hexagonal ScCd3 (0001) surface (space group P63/mmc), film thickness 7.4 Å
functional: DFT (PBE)
computed band gap: 0.00 eV